Computed values

Task: estimate the r2SCAN+rVV10 result for Na₂MgGeS₄ (Pc, monoclinic).
Answer: shear modulus 17.9 GPa and elastic modulus (E) 44 GPa

Q: What does r2SCAN give for ZrCoC₂ (Amm2, orthorhombic)?
A: The shear modulus is 113 GPa and the elastic modulus (E) is 293 GPa.

Q: What does r2SCAN give for LuSeF (Pnma, orthorhombic)?
A: The shear modulus is 50 GPa and the elastic modulus (E) is 125 GPa.

Task: estimate the r2SCAN result for LiBa2AuO4 (P4/mmm).
Answer: shear modulus 38 GPa and elastic modulus (E) 99 GPa

Task: estimate the r2SCAN+rVV10 result for NaTaKr₂Cl₆ (Fm-3m, cubic).
Answer: shear modulus 6.3 GPa and elastic modulus (E) 16.6 GPa

Task: estimate the r2SCAN+rVV10 result for BeIn₂I₄ (P2₁, monoclinic).
Answer: shear modulus 6.6 GPa and elastic modulus (E) 17 GPa

Task: estimate the r2SCAN result for Ag5Sn (R32).
Answer: shear modulus 21 GPa and elastic modulus (E) 58 GPa

Q: What does r2SCAN give for La2CeO5 (Imm2) (no spin)?
A: The shear modulus is 50 GPa and the elastic modulus (E) is 132 GPa.

Task: estimate the r2SCAN+rVV10 result for LuIn₅P₆S₂₄ (C2, monoclinic) (no spin).
Answer: shear modulus 13.2 GPa and elastic modulus (E) 34 GPa

Q: What does r2SCAN give for PrRh₂Si₂ (I4/mmm, tetragonal)?
A: The shear modulus is 89 GPa and the elastic modulus (E) is 221 GPa.

Task: estimate the r2SCAN result for beta-LuAlB₄.
Answer: shear modulus 161.8 GPa and elastic modulus (E) 377 GPa

Task: estimate the r2SCAN result for samarium pyrogermanate (Sm₂Ge₂O₇) (P2₁/c, monoclinic).
Answer: shear modulus 48 GPa and elastic modulus (E) 125 GPa

Q: What does r2SCAN give for NaAlH4 (I41/a)?
A: The shear modulus is 15 GPa and the elastic modulus (E) is 36 GPa.

Q: What does r2SCAN+rVV10 give for CaHgOCl₂ (P2₁/m, monoclinic)?
A: The shear modulus is 14 GPa and the elastic modulus (E) is 36.8 GPa.

Q: What does PBEsol give for NaAlSi3 (I4mm)?
A: The shear modulus is 14 GPa and the elastic modulus (E) is 40 GPa.

Task: estimate the r2SCAN result for SrZrV2O8 (I-4).
Answer: shear modulus 57 GPa and elastic modulus (E) 151 GPa